formula	space group	system	theory	remark	result
intermetallic ScAl	No. 221	substitutional calcium impurity at the aluminum site, element-rich limits at μi = μi(pure element) or where a vacancy formation energy reaches zero, other compounds neglected	optB86b-vdW on r2SCAN geometries	not checked against measurements	dissolution energy of Ca from bulk Ca (Sc-rich) 1.08 eV; dissolution energy of Ca from bulk Ca (Al-rich) 2.03 eV
perovskite PbTiO3	-	(110) film at +2% biaxial strain, space group P1, pseudocubic axes a ≤ b	PBEsol on r2SCAN+rVV10 geometries	not checked against measurements	site-averaged aa component of the O Born effective charge tensor -3.27 e; avg. O Born effective charge (BEC, bb component) -2.92 e; average Born effective charge of O along the c axis -3.04 e
reaction AlH3(N(CH3)3)* → AlH3* + N(CH3)3* on Al-terminated θ-CuAl2(001) precovered with 21.9 Cu per nm²	-	A = 1.46 nm²	RPBE//rev-vdW-DF2	the surface itself rearranges; the layer rearranges into a lower form than its reference; an adsorbed state may be short-lived; it may split as it lands; the layer has a lower arrangement that the search missed; counts from the reactant's rearranged layer; the layer is metastable	Ea from the adsorbed reactant 0.76 eV
initially clean Rh(111) after adsorption of 8.0 F atoms per nm²	-	reaction F(g) → F(surface), cell area 0.75 nm²	RPBE//r2SCAN+rVV10	r2SCAN+rVV10 missed its lab check; r2SCAN+rVV10's magnetism here may be an artefact	mean differential reaction energy over the range from zero to this coverage -3.08 eV
Ge(110) with one F bonded to every outermost Ge atom	-	etch step (*Ge)(*GeF)2GeF + F(g) → (*GeF)2GeF2 + *Ge• (F• breaking the Ge-Ge back bond), cell area 1.36 nm²	r2SCAN+rVV10	this method missed its lab check on barriers; no saddle was found; semilocal DFT tends to lower or remove radicals' barriers	transition-state energy relative to the initial state of the path 0.00 eV
CuAu-type In0.5Ga0.5As	-	substitutional carbon impurity at the arsenic site adjacent to a substitutional carbon impurity at the arsenic site, In and Ga in alternate (001) planes (the real alloy is mostly random), charge +2, C1 symmetry, atom: the other of the defect's two C, with 1 C and 1 Ga as neighbours	DFT-r2SCAN	-	Einstein frequency along the stiffest axis (all other atoms fixed) 1389 cm-1; Einstein-oscillator wavenumber ν̃_E for one atom vibrating along its second-stiffest axis in an otherwise rigid lattice 271 cm-1; Einstein wavenumber along the softest principal axis (all other atoms fixed) 235 cm-1
monoclinic ZrO2	P21/c	Te on O's site, charge -1, spin 1/2, on the O site with 3 Zr at a mean 2.09 Å, about C1 symmetry, nucleus: Zr with 7 O at 2.06 to 2.26 Å, 3.22 Å from the atom with the most spin	PBEsol on HSE06 geometries	not checked against measurements	quadrupolar coupling constant of ⁹¹Zr -32.1 MHz
glassy As2Se3	-	reaction As-Se + HF → As-F + H-Se of one molecule with one As-Se bond, single representative site in the absence of the molecule, bond length 2.4 Å, bond angle 106° at Se, nearest neighbors 3 Se for the attacked As and 2 As for the leaving Se	r2SCAN+rVV10	a learned potential made the glass	partial charge of the attacked arsenic from Bader analysis 0.55 e; partial charge (Bader) on the leaving Se -0.37 e
Al7BN8	No. 8	substitutional vanadium impurity at the boron site, atomically ordered alloy	DFT-r2SCAN	-	Q_Bader(V), q = +2 2.04 e; Q_Bader(V), q = +1 1.90 e; Q_Bader(V), q = 0 1.69 e; Q_Bader(V), q = -1 1.37 e
Ga_As near the Al2O3/cation-terminated In0.5Ga0.5As(001) interface	-	distance into In0.5Ga0.5As from interface 1 of 5.0 Å, interface 1 being the upper (001) face of In0.5Ga0.5As with cation termination, against Al2O3, neighbours 2 Ga + 2 In	DFT-HSE06	one site in one model; one charge is only metastable; this method missed its lab check	ET,vert(-1→-2) − EV(In0.5Ga0.5As) 1.02 eV; lattice relaxation energy following the vertical -1 → -2 transition 0.26 eV; ET,vert(-2→-1) − EV(In0.5Ga0.5As) 0.51 eV; lattice relaxation energy following the vertical -2 → -1 transition 0.25 eV; mass-weighted atomic displacement on charge capture or emission, ΔQ (-1/-2) 4.3 amu^½ Å
amorphous SiO2 with a surface concentration of 1.4 free –OH sites/nm²	-	etch step (*O)2SiF2 + HF(g) + NH3(g) → (*O)SiF3 + *OH + NH3(g) (HF breaking the Si-O back bond, with NH3 as the proton's relay; once the site has reacted with 1 HF), cleavage of the 1.60 Å bond of the Si initially coordinated by F at 1.58 and 1.58 Å and O at 1.59 and 1.60 Å, cell area 1.45 nm²	r2SCAN+rVV10	one patch of a glass that a learned potential made; one site of one small amorphous model; the surface is metastable, as it has a lower form	post-reaction outward dipole of the simulation cell minus that of the pre-reaction surface (any gas-phase product excluded) 0.08 e Å
AlH2(C5H5)* → AlH2* + C5H5* over Al/Co-terminated CoAl(110)	-	-	r2SCAN+rVV10//rev-vdW-DF2	the same calculation in rev-vdW-DF2 missed its lab check; an adsorbate's ring lies on the surface, and has nearly left its metal; the energy of spin polarization is rev-vdW-DF2's; the program warned about an electronic state; the slab's lower magnetic state isn't used	Ea from the adsorbed reactant 0.74 eV